According to G0W0 from r²SCAN + r²SCAN relaxation energies, a platinum-on-strontium substitution (Pt_Sr) in cubic SrTiO3 (Pm-3m, no. 221) (remark: spin-orbit coupling matters here, and is left out; less sure for a partly filled d or f shell; the host's gap is unsure; not converged with the cell's size; not checked against measurements) has a (0/+) defect level above the top of the valence band of 1.23 eV.
At the r²SCAN+rVV10 level, a surface Ti atom (bonded to 4 O, and to O of the adsorbate; 1.6 Å below the adsorbate-free surface's top heavy atom) beside intact adsorbed butanal on (001)-oriented anatase TiO2 after surface hydroxylation (4.7 × 10¹⁴ terminal OH groups/cm²) (at a coverage of 0.78/nm²) (remark: the real surface's full reconstruction is left out; at best metastable, as a reacted form is lower; a bond of the surface opens) shows a minimum Ti–O bond length of 1.75 Å, a longest Ti-O bond distance of 1.96 Å and a substrate–adsorbate bond distance d(Ti–O) of 1.86 Å.
At the rev-vdW-DF2 on r²SCAN+rVV10 geometries level, one N2 molecule in a-MgSiO3 (at one cell's bottleneck, in a ring of 2 Mg, 4 Si and 6 O atoms, centred 1.88 Å from the nearest atom of the undisturbed glass, closest contact N to O 2.25 Å) (remark: not checked against measurements; a learned potential made the glass; a lower path may be missing) shows an E_a for permeation (highest transition state on the easiest route through the glass vs. the free gas) of 3.13 eV and an activation energy for diffusion, from the most stable site to the top of the easiest path through the glass of 2.54 eV.
At the optB86b-vdW level, parallel-stacked bilayer MgBr2 in the AbC BcA configuration (stacking notation starts at the bottom, capitals mark anions) (remark: not checked against measurements; sensitive to the choice of valence shells) shows a total energy referenced to the AbC AbC stacking order of 2.40 meV per unit cell and a vdW gap d_vdW (atomic plane to atomic plane) of 3.270 Å.
At the PBEsol ΔSCF on r²SCAN+rVV10 geometries level, a surface Zr atom (bonded to 6 O and H; 0.9 Å below the adsorbate-free surface's top heavy atom) beside intact adsorbed SiH3(NiPr2) on pristine (-111) facet of m-ZrO2 (at a coverage of 0.75/nm²) (remark: its lab check passed, but had no case like this; less sure for a transition metal in a compound) shows a Zr 3d5/2 binding energy shift relative to the substrate peak of -0.40 eV.
At the DD-PBE0 level, interstitial O in amorphous InGaZnO4 of low density (5.53 g/cm³) (at a site where it rests at charge 0 as a peroxide ion, with O bonded to Zn at 1.89 Å, In at 2.10 Å, and O bonded to Ga at 1.88 Å, Zn at 2.13 Å) (remark: a learned potential made the glass; not checked against measurements, and a related check on crystals missed; one site in one model) shows a (2-/0) defect level below the bottom of the conduction band of 1.54 eV and a (2-/0) defect level above the top of the valence band of 1.98 eV.
At the r²SCAN+rVV10 level, single Pb atom on unsupported 1H-phase MoSe2 monolayer with one Mo atom removed (at its adsorption site) (remark: this method missed its lab check) shows a vertical distance from the sheet midplane of 3.09 Å.
According to hybrid DFT (HSE06), Si on Hf's site next to Ti on Hf's site in monoclinic HfO2 (P21/c) (charge +1, spin 1/2, about C1 symmetry, nucleus: Ti with 6 O at 1.81 to 2.28 Å, part of the defect, 3.16 Å from the atom with the most spin) (remark: transition-metal guests' couplings missed their lab check; a lower, rearranged state exists) has an isotropic HFCC of titanium-47 of 0.17 MHz and an A_dip(⁴⁷Ti) (A∥ = A_iso + 2A_dip) of -0.09 MHz.